Simulation summary

Compound & Case & Functional & Remark & Calculated median band gap E$_g$ at Γ (band tails included) [eV] \\
\hline
Al$_3$O$_3$N with an amorphous structure & cell size: 112 atoms, number of cells: 5 & r2SCAN+rVV10 & a learned potential made the glass & 3.64 \\
AlN with an amorphous structure & cell size: 108 atoms, number of cells: 5 & PBE0-D3(BJ) on r2SCAN+rVV10 geometries & a learned potential made the glass & 4.21 \\